Computed values

r2SCAN+rVV10 predicts that dicarbonyl(methylcyclopentadienyl)(nitrosyl)molybdenum adsorbed on a full inhibitor layer of (dimethylamino)trimethylsilane (bound by SiMe3(NMe2) + H* → SiC3H9* + C2H7N; 2.7 per nm²) on a-Al2O3 with an OH site density of 7.2 sites/nm² (1.11 nm² surface unit cell) (remark: one patch of a glass that a learned potential made; the slab has a lower form) has a shortest distance from the molecule's O to the surface's H of 1.97 Å, a height of the precursor's Mo above the undisturbed layer's top heavy atom of 1.3 Å and a net Bader charge of the adsorbed molecule of -0.01 e.